Calculated properties

Task: estimate the r2SCAN result for Co2TiGe [Fm-3m, No. 225].
Answer: volume 12 Å³/atom

Task: estimate the r2SCAN+D4 result for NH4PBr4 [P-1, No. 2].
Answer: density 2.91 g/cm³ and energy above competing phases 20 meV/atom

Task: estimate the r2SCAN result for Na2PdC2 [P-3m1, No. 164].
Answer: density 3.27 g/cm³, energy above competing phases 20 meV/atom and cohesive energy 4.33 eV/atom

Task: estimate the r2SCAN+U+rVV10 result for Cs2CrCl6 [I4/mmm].
Answer: formation energy -1.7 eV/atom

Q: What does r2SCAN+U give for Na5Co3O8 [P1]?
A: The formation energy is -1.4 eV/atom.

Q: What does r2SCAN+rVV10 give for YMoSbO6 [P-421m, No. 113]?
A: The formation energy is -2.5 eV/atom.

Task: estimate the r2SCAN result for ThRu2Si2 [P4/nmm, No. 129].
Answer: formation energy -0.9 eV/atom

Task: estimate the r2SCAN result for BaRh2B2 [I4/mmm, No. 139].
Answer: formation energy -0.6 eV/atom

Q: What does PBE give for KLu3O5 [Cmcm, No. 63]?
A: The volume is 15 Å³/atom.

Task: estimate the r2SCAN result for CrIr3B [P63/mmc].
Answer: density 16.52 g/cm³, cohesive energy 6.22 eV/atom and states at Fermi level 0.93 per eV per atom

Q: What does HSE06 give for CaCd(SeO3)2 [P21/c]?
A: The theoretical band gap is 5.3 eV.

Q: What does r2SCAN+U give for KBaMo2O6 [I-4m2]?
A: The volume is 13 Å³/atom.